DFT results

Task: estimate the DD-PBE0 + transition-state theory with r²SCAN prefactors result for interstitial O in non-crystalline Ga-Zn oxide of metal ratio Ga:Zn = 1:2 (site-averaged) (remark: a learned potential made the glass; not checked against measurements; it may sooner change its charge at some sites; a lower hop is often missed).
Answer: log10 of the lowest-barrier hop rate per second, charge -2, spare oxide ion moving on, at 100 °C 1.5, log10 of the lowest-barrier hop rate per second, charge -2, spare oxide ion moving on, at 250 °C 4.8 and log10 of the lowest-barrier hop rate per second, charge -2, spare oxide ion moving on, at 400 °C 6.7